Simulation summary

| formula | system | method | remark | log10 of the W(110)/Si3N4 uptake rate ratio at 150 °C | log10 of the W(110)/Si3N4 uptake rate ratio at 250 °C | log10 of the W(110)/Si3N4 uptake rate ratio at 350 °C |
|---|---|---|---|---|---|---|
| bare W(110) vs. amorphous Si3N4 (4.3 nm⁻² NH2, 4.3 nm⁻² NH) | initial uptake of HfCl4 after the inhibitor N,N-dimethylaniline (100 Pa; a layer with a one-molecule gap in each cell wherever it stays), precursor supplied at 10 Pa | transition-state theory on rev-vdW-DF2//r2SCAN+rVV10 (no better than guessing on published processes) | this method missed its lab check on sticking probabilities; first steps on ideal surfaces, not a film's selectivity; one patch of a glass that a learned potential made; the slab has a lower form; this approach missed its lab check on selectivity; uptake on Si3N4 may be too high; uptake on W(110) may be too high | 0.0 | 0.0 | 0.0 |